First-principles data

Ba2B6O9(OH)4 (space group P21) by HSE06 => computed least direct gap 7.14 eV
beta-Ge3N4 (space group P63/m) by rVV10 => volume 12.9 Å³ per atom
CsH2PO4 (space group P21/m) by PBE0 => Debye temperature 230 K
monoclinic Ga₂BaGe₂O₈ (space group P2₁/c) by r2SCAN => electronic permittivity 2.88